- amorphous oxide with a metal composition of In:Ga:Zn = 2:3:1, O atom (bonded to 3 In; 3.10 Å from the defect) at interstitial H (charge -1; as H on metal; nearest metals Ga at 1.6 Å, In at 2.2 Å, Ga at 3.0 Å, Zn at 3.0 Å and Ga at 3.3 Å): DFT (r2SCAN) (remark: such values missed their lab check; a learned potential made the glass; usually not the lowest form at this charge; includes a lasting rearrangement of the glass) ¹⁷O quadrupole coupling constant (C_Q) 6.21 MHz, EFG tensor asymmetry 0.24
- gas-phase dissociation SnH3(iPr)⁺ (in loosely held pieces) → SnH2(iPr) + H⁺: ωB97M-V//ωB97X-D3(BJ) (remark: not checked against measurements) ΔE of dissociation at 0 K 8.32 eV
- gas-phase abstraction Ru(EtCp)(dmpd) + H → Ru(CH3C(CH2)CHC(CH2)CH2)(EtCp) + H2, dmpd: 2,4-dimethylpentadienyl: r2SCAN-D4//ωB97X-D3(BJ) (remark: the same calculation in ωB97M-V missed its lab check on transition metals' reaction enthalpies) reaction enthalpy ΔHr (298 K) -48.8 kJ/mol
- brookite TiO2 with 1 Al for Ti and 1 Cl for O in 8 formula units, most stable of the configurations tested, unstressed, P1 space group: r2SCAN+rVV10 (remark: not checked against measurements; the brookite cell's phonons weren't tested) average bond length at the Ti sites 1.931 angstrom, CN_eff(Ti) 5.3, average bond length at the Al sites 1.894 angstrom, CN_eff(Al) 5.2
- amorphous ternary oxide containing indium and zinc in a mole ratio of 1 to 3, In atom (bonded to 5 O; 3.77 Å from the defect) at interstitial H (charge -1; as H on metal; nearest metals Zn at 1.6 Å, Zn at 1.7 Å, Zn at 2.6 Å, Zn at 2.6 Å and Zn at 2.8 Å): DFT (r2SCAN) (remark: such values missed their lab check, which had only other elements; a learned potential made the glass; usually not the lowest form at this charge; includes a lasting rearrangement of the glass) indium-115 quadrupolar coupling C_Q -236 MHz, EFG tensor asymmetry 0.40
- clean Si(001)-2×1, reaction PH3(g) → PH2* + H* (dissociative adsorption; PH2 goes to the Si atom and H to the As atom) at the two atoms of one dimer (bare Si and bare As), 2.36 nm² cell: RPBE//r2SCAN+rVV10 (remark: not checked against measurements; the adsorbed state is at another site) energy of adsorption before reaction, with negative values for bound states -0.72 eV
- HfO2 in the polar orthorhombic Pca2_1 phase, epitaxially strained to the (111) plane of the polar phase at +2% biaxial strain, in its own lowest-energy orientation: DFT-LDA (remark: not checked against measurements) calculated E_gap 4.29 eV
- W(110) with 25% of its top-layer atoms replaced by Ti: RPBE (remark: the added element's arrangement is assumed) E_vac − EF 4.53 eV
- splitting of a free RuO2H molecule into neutral Ru(O)H and O fragments: CCSD(T)//ωB97X-D3(BJ) (remark: not checked against measurements; some of this molecule's thresholds have a large triples correction) BDE(0 K) 5.41 eV
- gas-phase dissociation SiMe3(OtBu) → SiMe2(OtBu) + CH3: ωB97M-V//ωB97X-D3(BJ) (remark: not checked against measurements) BDE(0 K) 4.04 eV
- a-SiO2 with 4.1 F/nm², reaction MoCl5 → MoCl4* + Cl* (opening one of the surface's Si-O bonds), 1.45 nm² periodic slab model: r2SCAN+rVV10 (remark: one patch of a glass that a learned potential made; the slab has a lower form) final-state (FS) bond length of the new Mo–O bond 1.85 angstrom, final-state (FS) bond length of the new Cl–Si bond 2.02 angstrom
- the reaction Al(acac)Cl2* → AlCl2* + acac* on Al/Ir-terminated IrAl(110), acac: acetylacetonate: harmonic transition-state theory on rev-vdW-DF2 (remark: this method missed its lab check on barriers) log10 of the forward rate constant in s⁻¹ at 200 °C 4.5, log10 of the forward rate constant in s⁻¹ at 300 °C 6.3, log10 of the forward rate constant in s⁻¹ at 400 °C 7.6, log10 of the reverse reaction rate per site in s⁻¹ at unit coverages and 300 °C 8.9, log10 of the reaction probability per gas-surface collision at 300 °C 0.0